DFT results

At the HSE06 hybrid DFT level, Sc4ZrNi5 (P4/mmm) shows a calculated band gap of 0.00 eV.
At the SOGGA level, Sn4Zn2S3Se3 (C2/m) (remark: doubtful: it includes the strain energy of another functional's geometry) shows a formation energy from the elements of -0.40 eV atom⁻¹.
According to DFT (PBEsol), Mn6GaGe (P4/mmm) (remark: not the ground state; without LO-TO splitting) has an ω_max(Γ) of 310 cm⁻¹.
At the DFT (PBEsol) level, Cr3FeS4 (I-42m) (using the Cu3FeS4 cell parameters) (remark: doubtful) shows a density of states within about 0.2 eV of the Fermi energy of 0.888 states/eV per atom, a spin polarisation of the electronic states near the Fermi level of 31.49 % and a largest atomic spin magnetic moment of 2.681 μB.